First-principles data

hydroxylated monoclinic HfO2(-111), with 2.3 terminal OH and 2.3 bridging OH per nm², Cl atom (bonded to Si) of intact adsorbed SiCl2, coverage 0.76 per nm² | HSE06 ΔSCF on r²SCAN+rVV10 geometries (remark: its lab check passed, but had no case like this; at best metastable, as a reacted form is lower) | Cl 2p3/2 BE (vs. E_vac of the adsorbate-free surface, one-point calibration to experiment): 203.74 eV
silicon (100) surface (2×1) whose dimers each carry one hydrogen atom and one NH2 group, with all the groups on the same side of the row, Cl atom (bonded to Si; one of 6 alike) of intact adsorbed Si2Cl6, coverage 0.85 per nm² | PBEsol ΔSCF on r²SCAN+rVV10 geometries (remark: its lab check passed, but had no case like this) | Cl 2p3/2 BE (vs. E_vac of the adsorbate-free surface, one-point calibration to experiment): 203.46 eV
ZrO2(-111) (monoclinic, hydroxylated, bridging OH at 4.5 nm⁻²), Cl atom (in Cl2Hf; bonded to Hf, and to Zr of the surface) of the adsorbed product of the step O-H* + O-HfCl3* → (O)2HfCl2* + HCl (earlier: HfCl4 binds at O-H and loses Cl as HCl), coverage 0.75 per nm² | HSE06 ΔSCF on r²SCAN+rVV10 geometries (remark: its lab check passed, but had no case like this; the product may have lower forms) | Cl 2p3/2 BE (vs. E_vac of the adsorbate-free surface, one-point calibration to experiment): 203.19 eV
hydroxylated α-Al2O3(0001), with 15.3 bridging OH per nm², Cl atom (in CH3AlClO3; bonded to Al; accepting an H bond from O) of the adsorbed product of the step O-AlMeCl* + O3 → O-AlCl(OOOMe)* (earlier: AlMe2Cl monomer binds at O-H and loses Me as CH4), coverage 0.73 per nm² | PBEsol ΔSCF on r²SCAN+rVV10 geometries (remark: its lab check passed, but had no case like this; the product may have lower forms) | Cl 2p3/2 BE (vs. E_vac of the adsorbate-free surface, one-point calibration to experiment): 202.51 eV